First-principles data

According to r²SCAN, GaO6RhZn3 [R3m, #160] has a rms displacement along one axis at 298 K (Zn) of 0.081 Å, a rms displacement along one axis at 298 K (Ga) of 0.068 Å, a rms displacement along one axis at 298 K (Rh) of 0.055 Å and a rms displacement along one axis at 298 K (O) of 0.076 Å. At the r²SCAN level, O9P2Ti2 [C2/m, #12] shows a rms displacement along one axis at 298 K (Ti) of 0.065 Å, a rms displacement along one axis at 298 K (P) of 0.062 Å and a rms displacement along one axis at 298 K (O) of 0.088 Å.